{"formula": "4-layer WS₂ with AbA BcB CbC AcA stacking", "case": "stacking sequence read from the bottom up, capital letters denote anions", "xc": "r²SCAN+rVV10", "lattice constant a (taken from the isolated layer and kept fixed) [angstrom]": 3.173}
{"formula": "sliding parallel H-MoTe₂ bilayer (initial stacking AbA BcB, final stacking AbA CaC)", "case": "+2% in-plane biaxial strain, sites labeled bottom to top, uppercase for anions and lowercase for cations", "xc": "LDA", "remark": "not checked against measurements", "in-plane lattice constant held at that of the equally strained single layer [angstrom]": 3.534, "change in the electrostatic potential jump, upper minus lower vacuum [mV]": 165.7, "half the magnitude of the change in 2D out-of-plane polarization on switching [pC/m]": 0.733, "activation energy for interlayer sliding [meV per unit cell]": 30.13, "area-normalised energy barrier to interlayer sliding [meV/Å^2]": 2.786, "maximum interlayer shear stress [MPa]": 700}
{"formula": "bilayer of WSSe (Se-W-S from the bottom) on MoSSe (S-Mo-Se from the bottom) sliding from AbA BcB to AbA CaC stacking", "case": "stacking written from the bottom layer up, anion sites capitalized, lattice mismatch fully accommodated by strain", "xc": "LDA", "remark": "not checked against measurements", "lattice parameter a [angstrom]": 3.186, "change in the electrostatic potential jump, upper minus lower vacuum [mV]": 99.2, "half the magnitude of the change in 2D out-of-plane polarization on switching [pC/m]": 0.439, "activation barrier E_a for lateral sliding from the AbA CaC stacking order [meV per unit cell]": 17.39, "areal energy barrier for lateral sliding out of the AbA CaC stacking order [meV/Å^2]": 1.978, "sliding barrier (out of AbA BcB stacking) [meV per unit cell]": 16.13}
{"formula": "antiparallel-stacked HfS₂ bilayer (interlayer sliding, AbC AcB → AbC BaC)", "case": "+4% in-plane biaxial strain, sites labeled bottom to top, uppercase for anions and lowercase for cations", "xc": "r²SCAN+rVV10", "remark": "not checked against measurements", "in-plane lattice constant held at that of the equally strained single layer [angstrom]": 3.772, "change in the electrostatic potential jump, upper minus lower vacuum [mV]": 9.2, "half the magnitude of the change in 2D out-of-plane polarization on switching [pC/m]": 0.041, "E_b [meV/Å^2]": 14.99, "activation energy for interlayer sliding [meV per unit cell]": 13.17, "area-normalised energy barrier to interlayer sliding [meV/Å^2]": 1.069}
{"formula": "bilayer of H-WSTe (Te-W-S from the bottom) on WSe2 sliding from AbA BaB to AbA CbC stacking", "case": "stacking written from the bottom layer up, anion sites capitalized, lattice mismatch fully accommodated by strain", "xc": "rev-vdW-DF2", "remark": "not checked against measurements", "lattice parameter a [angstrom]": 3.322, "change in the electrostatic potential jump, upper minus lower vacuum [mV]": 24.8, "half the magnitude of the change in 2D out-of-plane polarization on switching [pC/m]": 0.110}
{"formula": "5-layer stack of WSe2 in AbA BcB CaC AbA BaB stacking", "case": "stacking sequence read from the bottom up, capital letters denote anions", "xc": "rev-vdW-DF2", "remark": "not checked against measurements", "lattice constant a (taken from the isolated layer and kept fixed) [angstrom]": 3.299, "interlayer binding energy per unit area per interface [meV/Å^2]": 22.64, "potential step ΔV (upper minus lower vacuum) [mV]": -160.0, "out-of-plane 2D polarization (positive upward) [pC/m]": -1.417}
{"formula": "5-layer stack of BN in Ab Bc Ab Bc Ca stacking", "case": "stacking sequence read from the bottom up, capital letters denote anions", "xc": "LDA", "remark": "not checked against measurements", "lattice constant a (taken from the isolated layer and kept fixed) [angstrom]": 2.489, "potential step ΔV (upper minus lower vacuum) [mV]": 298.8, "out-of-plane 2D polarization (positive upward) [pC/m]": 2.646}
{"formula": "a parallel bilayer of InSe sliding from AbbA BccB to AbbA CaaC stacking", "case": "at +2% biaxial strain, sites lettered from the bottom, anions in capitals", "xc": "LDA", "remark": "not checked against measurements", "in-plane lattice constant held at that of the equally strained single layer [angstrom]": 4.030, "change in the electrostatic potential jump, upper minus lower vacuum [mV]": -1.4, "half the magnitude of the change in 2D out-of-plane polarization on switching [pC/m]": 0.006, "activation energy for interlayer sliding [meV per unit cell]": 25.12, "area-normalised energy barrier to interlayer sliding [meV/Å^2]": 1.786, "maximum interlayer shear stress [MPa]": 395}
{"formula": "stack of MoSe2, MoSe2 and WSe2 (bottom to top) in AbA CaC BcB stacking", "case": "stacking written from the bottom layer up, anion sites capitalized, lattice mismatch fully accommodated by strain", "xc": "rev-vdW-DF2", "remark": "not checked against measurements", "lattice parameter a [angstrom]": 3.296, "interlayer binding energy per unit area per interface [meV/Å^2]": 22.59, "potential step ΔV (upper minus lower vacuum) [mV]": 149.5, "out-of-plane 2D polarization (positive upward) [pC/m]": 1.324}
{"formula": "a 5-layer stack of MoSe2 in AbA BcB CaC AbA BcB stacking", "case": "sites lettered from the bottom, anions in capitals", "xc": "rev-vdW-DF2", "remark": "not checked against measurements", "lattice constant a (taken from the isolated layer and kept fixed) [angstrom]": 3.294, "interlayer binding energy per unit area per interface [meV/Å^2]": 22.61, "potential step ΔV (upper minus lower vacuum) [mV]": -218.7, "out-of-plane 2D polarization (positive upward) [pC/m]": -1.936}
{"formula": "monolayer α-In₂Se₃", "case": "biaxially strained by +1%, initialized in a polar state and then relaxed, six-coordinate metal layer above the four-coordinate one", "xc": "PBEsol", "remark": "not checked against measurements", "lattice parameter a [angstrom]": 4.064, "thickness t between the top and bottom planes of atoms [angstrom]": 6.69, "height of the middle anion above the metals' mean [Å]": 0.436, "out-of-plane 2D polarization (positive upward) [pC/m]": -10.77, "vacuum-to-vacuum electrostatic potential step (top minus bottom) [V]": -1.216, "mean in-plane 2D stress (positive if tensile) [N/m]": 0.91}
{"formula": "a stack of α-In2Se3-type Ga2Se3 (fourfold side down), α-In2Se3-type Ga2Se3 (fourfold side up) and α-In2Se3-type Ga2Se3 (fourfold side down) (bottom to top) in AbBcA BaCcB CaAbC stacking", "case": "sites lettered from the bottom, anions in capitals", "xc": "optB86b-vdW", "remark": "not checked against measurements", "lattice constant a (taken from the isolated layer and kept fixed) [angstrom]": 3.800, "interlayer binding energy per unit area per interface [meV/Å^2]": 19.71, "potential step ΔV (upper minus lower vacuum) [mV]": -1090.0, "out-of-plane 2D polarization (positive upward) [pC/m]": -9.651}